amorphous In-Ga-Zn oxide (In:Ga:Zn = 1:4:1), Ga atom (with a share of the trapped electrons; neighbours O at 1.86, 1.86 and 1.95 Å; nearest metal In at 2.59 Å; 3.9 Å from the defect) at interstitial H (charge -1; as a hydroxyl; nearest metals Ga at 2.5 Å, Zn at 2.5 Å, Ga at 2.5 Å, Ga at 2.5 Å and Ga at 2.7 Å)
functional: HSE06 ΔSCF on r2SCAN geometries
remark: not checked against measurements; a learned potential made the glass; metals trap two of the electrons, and in HSE06 such forms are almost never as stable as charge +1; includes a lasting rearrangement of the glass; without the cell's charged background, about 0.2 eV higher per unit of positive charge
core-level Ga 2p binding-energy shift (relative to its element's mean in the defect-free film): -0.25 eV

amorphous In-Ga-O with In:Ga = 1:5, Ga atom (neighbours O at 1.81, 1.82, 1.89 and 1.95 Å; nearest metal In at 3.16 Å; 2.56 Å from the defect) at interstitial H (charge +1; as a hydroxyl; nearest metals Ga at 2.4 Å, Ga at 2.5 Å, Ga at 2.6 Å, In at 2.8 Å and Ga at 2.8 Å)
functional: HSE06 ΔSCF on r2SCAN geometries
remark: not checked against measurements; a learned potential made the glass; without the cell's charged background, about 0.2 eV higher per unit of positive charge
core-level Ga 2p binding-energy shift (relative to its element's mean in the defect-free film): 0.39 eV

amorphous In-Ga-O with In:Ga = 1:2, Ga atom (with a share of the trapped electrons; neighbours O at 1.84, 1.92 and 1.99 Å; nearest metal In at 2.58 Å; 4.33 Å from the defect) at interstitial H (charge -1; as a hydroxyl; nearest metals Ga at 2.4 Å, In at 2.7 Å, Ga at 2.8 Å, Ga at 3.1 Å and Ga at 3.2 Å)
functional: r2SCAN ΔSCF
remark: not checked against measurements; a learned potential made the glass; metals trap two of the electrons, and in HSE06 such forms are almost never as stable as charge +1; includes a lasting rearrangement of the glass; without the cell's charged background, about 0.2 eV higher per unit of positive charge
core-level Ga 2p binding-energy shift (relative to its element's mean in the defect-free film): -0.83 eV

amorphous In-Ga-Zn-O (In:Ga:Zn = 10:1:1), Ga atom (neighbours O at 1.85, 1.85, 2.03 and 2.12 Å; H at 1.66 Å; nearest metal In at 3.04 Å; 1.66 Å from the defect) at an O vacancy holding two H (charge +2; as one H on metal and a hydroxyl; the missing O was bonded to 3 In and 1 Ga; nearest metals Ga at 1.8 Å, In at 2.2 Å, In at 2.5 Å, In at 2.8 Å and In at 3.6 Å)
functional: LAK ΔSCF on r2SCAN geometries
remark: not checked against measurements; a learned potential made the glass; includes a lasting rearrangement of the glass; without the cell's charged background, about 0.2 eV higher per unit of positive charge
core-level Ga 2p binding-energy shift (relative to its element's mean in the defect-free film): 0.14 eV